Within SevenNet-l3i5 (machine-learned potential), MnFeNi2 (Pmmm) (+3% uniaxial strain along [001], other dimensions held) (remark: not the ground state) is found to have an energy difference ΔE with respect to the unstrained lattice of 7.017 meV per atom and a longitudinal stress in uniaxial tension (+) or compression (−) of 6.456 GPa.